compound; case; theory; remark; net Bader charge of the oxygen atom in the ground state [e]; QTAIM charge of O in the presence of the core hole, including the hole's charge [e]
CH₃-functionalized a-SiO₂ with 4.1 Si-CH₃ sites per nm²; "surface O atom (bonded to Si, and to Hf of the adsorbate; 0.5 Å below the adsorbate-free surface's top heavy atom) beside reacted HfCl4 (split into Cl3Hf (on O) and Cl (on Si)), surface concentration Γ = 0.69 nm⁻²"; r2SCAN on r2SCAN+rVV10 geometries; "one small patch, and a learned potential made the glass; other products may be lower"; -1.40; -0.81